ωB97M-V//ωB97X-D3(BJ) gives the gas-phase ligand-exchange pathway from Co(acac)2 + AlH$_3$ to CoH(acac) + AlH$_2$(acac) (acac: acetylacetonate) (remark: not checked against measurements; one step's saddle wasn't found in DFT) a transition-state enthalpy at 298 K (relative to the separated reactants, quartet path, step 2 of 2) of -116.0 kJ/mol.
CCSD(T)//ωB97X-D3(BJ) predicts that the vapor-phase ligand metathesis of Ta(CH$_3$)$_3$Cl$_2$ with AlH$_3$ giving TaH(CH$_3$)$_2$Cl$_2$ and AlH$_2$(CH$_3$) (remark: not checked against measurements; one step's saddle wasn't found in DFT; its basis overbinds saddles with such heavy atoms, so the barrier is probably too low) has an enthalpy change at 298 K from the separated reactants to the singlet activated complex of step 2 of 2 of -48.4 kJ mol⁻¹.
PBE0-D3(BJ)//ωB97X-D3(BJ) gives the gas-phase reaction HfCl4 + SiH3OSiOSiH3 → Hf(SiCl(OSiH3)2)Cl3 (second reactant: a molecular model of a twofold Si, which is a silylene; surface modeled: silica) (remark: not checked against measurements) an enthalpy change at 298 K from the separated reactants to the singlet activated complex of step 2 of 2 of -53.7 kJ mol⁻¹.
r2SCAN-D4//ωB97X-D3(BJ) gives the gas-phase reaction HN(CH3)2 + Si(OH)3(Si(OH)3) → SiH(OH)3 + Si(OH)3(N(CH3)2) (second reactant: a molecular model of an oxygen vacancy, which is an Si-Si bond; surface modeled: silica) (remark: not checked against measurements) an enthalpy change at 298 K from the separated reactants to the singlet activated complex of step 2 of 2 of 6.6 kJ mol⁻¹.
r2SCAN-D4//ωB97X-D3(BJ) predicts that the gas-phase reaction HfCpCl3 + Si(NH2)4 → Hf(NH2)Cl3 + Si(NH2)3(cyclo[CHCHCHCHCH]) (second reactant: a molecular model of an amino group; surface modeled: silicon nitride) (remark: not checked against measurements; another of the model's groups binds in the highest saddle, which may lie too low) has an enthalpy change at 298 K from the separated reactants to the singlet activated complex of step 2 of 2 of 73.4 kJ mol⁻¹.
ωB97M-V//ωB97X-D3(BJ) gives the gas-phase silylation Pt(CH3)2(cod) + Si2H6 → Pt(SiH3)(CH3)(cod) + SiH3CH3 (cod: 1,5-cyclooctadiene) (remark: not checked against measurements) an enthalpy change at 298 K from the separated reactants to the singlet activated complex of step 1 of 2 of 67.8 kJ mol⁻¹.
ωB97M-V//ωB97X-D3(BJ) gives the gas-phase reaction Ru(cyclo[CHCHCHCHN])(EtCp) + Si(NH2)4 → Ru(EtCp)(NH2) + Si(NH2)3(cyclo[NCHCHCHCH]) (second reactant: a molecular model of an amino group; surface modeled: silicon nitride) (remark: not checked against measurements) an enthalpy change at 298 K from the separated reactants to the singlet activated complex of step 2 of 2 of 89.8 kJ mol⁻¹.
CCSD(T)//ωB97X-D3(BJ) gives the gas-phase conversion of IrCl3 to Ir(SiH3)Cl2 via silylation by SiH4 with release of HCl (remark: not checked against measurements; a large T1 diagnostic; strong spin-orbit coupling is left out; its basis overbinds saddles with such heavy atoms, so the barrier is probably too low) an enthalpy change from the isolated reactants to the transition state of step 2 of 2 on the S = 1 surface at 298 K of -50.3 kJ mol⁻¹.
PBE0-D3(BJ)//ωB97X-D3(BJ) predicts that MoOF$_4$ + BCl$_3$ → Mo(BCl$_2$O)ClF$_4$ (addition, gas phase) (remark: not checked against measurements) has an enthalpy change at 298 K from the separated reactants to the singlet activated complex of step 2 of 2 of 33.6 kJ mol⁻¹.